Simulation summary

Sc<sub>2</sub>InN<sub>3</sub>, film, in (001) orientation,, about 10 Å thick ({110} on the underlying cubic axes), with Al for the outermost Sc | GGA-PBEsol | E<sub>vac</sub> − E<sub>CBM</sub>: 4.8 eV
monoclinic AlNbO<sub>4</sub> in C2/m, No. 12, (100) facet, 5.8 Å film | GGA-PBE | E<sub>vac</sub> − E<sub>CBM</sub>: 3.9 eV
GeSb<sub>2</sub>Se<sub>4</sub> in R3m, No. 160, ultrathin sheet, 1 layer | LDA (remark: doubtful) | E<sub>vac</sub> − E<sub>CBM</sub>: 4.9 eV
beta-H<sub>2</sub>NiO<sub>2</sub>, ultrathin sheet, 2 layers | rev-vdW-DF2 | E<sub>vac</sub> − E<sub>CBM</sub>: 1.8 eV
MgCd2O3 in P3m1, (11-20) surface, 7.0 Å film | GGA-PBE | E<sub>vac</sub> − E<sub>CBM</sub>: 4.5 eV
GaAl<sub>5</sub>N<sub>6</sub>, film, in (10-10) orientation,, about 9 Å thick ({11-20} on the underlying hexagonal axes), with Sc for the outermost Al | rSCAN | E<sub>vac</sub> − E<sub>CBM</sub>: 1.6 eV
SnS<sub>2</sub> in I-42d, No. 122, (110) facet, 11.7 Å film | MS2 | E<sub>vac</sub> − E<sub>CBM</sub>: 4.8 eV; vs experiment: SnS2 (P-3m1): electron affinity 4.16 eV (single crystal, 300 K, slight surface contamination, possible band bending, XPS and IPES)
CuZnO<sub>2</sub>, film, in (110) orientation,, about 8 Å thick ({110} on the underlying tetragonal axes), with Ge for the outermost Cu | HSE03 | E<sub>vac</sub> − E<sub>CBM</sub>: 3.7 eV
theta-Al<sub>2</sub>O<sub>3</sub>, (001) facet, 22.0 Å film | GGA-PBE | E<sub>vac</sub> − E<sub>CBM</sub>: 3.7 eV; vs experiment: Al2O3 (amorphous): electron affinity 3 eV
LiAsSe<sub>2</sub> in Cc, No. 9, (010) facet, 8.1 Å film | GGA-PBEsol | E<sub>vac</sub> − E<sub>CBM</sub>: 4.6 eV
Ca2VN3 in C2/c, (001) surface, 11.5 Å film | PBE0 | E<sub>vac</sub> − E<sub>CBM</sub>: 2.0 eV
hexagonal diamond Si in P63/mmc, (11-20) surface, 7.6 Å film, hydrogen-capped | GGA-PBE | E<sub>vac</sub> − E<sub>CBM</sub>: 3.2 eV
ordered GeS<sub>0.5</sub>Te<sub>0.5</sub> in Cm, No. 8, (010) facet, 10.1 Å film | revPBE | E<sub>vac</sub> − E<sub>CBM</sub>: 3.8 eV
TiO2, (100) film, about 12 Å thick | GGA-PBEsol | E<sub>vac</sub> − E<sub>CBM</sub>: 4.4 eV
GeSiN<sub>2</sub>O in Cm, No. 8, (010) facet, 9.0 Å film | r²SCAN+rVV10 | E<sub>vac</sub> − E<sub>CBM</sub>: 4.4 eV
CdPbSSe in R3m, No. 160, (11-20) facet, 6.1 Å film | GGA-PBE | E<sub>vac</sub> − E<sub>CBM</sub>: 3.0 eV
chalcopyrite-type CuPN<sub>2</sub>, (110) facet, 4.6 Å film | PBE+D4 | E<sub>vac</sub> − E<sub>CBM</sub>: 4.1 eV
ZnGeCl<sub>6</sub> in C2, No. 5, ultrathin sheet, 2 layers | PBEsol+D3(BJ) | E<sub>vac</sub> − E<sub>CBM</sub>: 5.1 eV
CsVBr<sub>3</sub> in P6<sub>3</sub>/mmc, No. 194, (11-20) facet, 14.9 Å film | GGA-PBE (remark: not the ground state) | E<sub>vac</sub> − E<sub>CBM</sub>: 2.9 eV
rutile GeO2 in P42/mnm, (100) surface, 8.9 Å film | LDA | E<sub>vac</sub> − E<sub>CBM</sub>: 6.7 eV
ordered Ge<sub>0.5</sub>Si<sub>0.5</sub>O<sub>2</sub> in P2<sub>1</sub>/c, No. 14, (001) facet, 9.4 Å film | HSEsol | E<sub>vac</sub> − E<sub>CBM</sub>: 4.0 eV
PbCdTe<sub>2</sub> in R-3m, No. 166, (11-20) facet, 8.8 Å film | GGA-PBEsol | E<sub>vac</sub> − E<sub>CBM</sub>: 4.3 eV
rutile HfO2 in P42/mnm, (110) surface, 6.9 Å film | HSE | E<sub>vac</sub> − E<sub>CBM</sub>: 2.9 eV; vs experiment: HfO2 (phase not stated): electron affinity 2.7 eV
cristobalite-like GeSe<sub>2</sub> in I-42d, No. 122, (110) facet, 10.2 Å film | GGA-PBEsol | E<sub>vac</sub> − E<sub>CBM</sub>: 4.7 eV